Formula, Symmetry, Method, Energy of formation [eV per atom]
tin cadmium selenide SnCdSe2, Pmmn, optPBE-vdW, -0.42
VGa, Cmmm, DFT (r2SCAN), -0.25
calcium lanthanum sulfide CaLaS2, P4/mmm, PET-OMAD-S (machine-learned potential), -2.13
Sr3Sc2Au2O5Se2, I4/mmm, MACE-MPA-0 (machine-learned potential), -2.41